Calculated properties

| crystal | space group | case | functional | remark | ¹⁷O quadrupole coupling constant [MHz] | η |
|---|---|---|---|---|---|---|
| HfO₂ | #29 | Y_Hf–Al_Hf, charge -1, spin 1/2, about C1 symmetry, nucleus: O with 2 Hf at 2.05 to 2.09 Å and 1 Y at 2.13 Å, 2.93 Å from the atom with the most spin | HSE06 | this charge is never the stable one; the electron may be partly the host's own; the sign means little, as η is near 1 | 1.52 | 0.93 |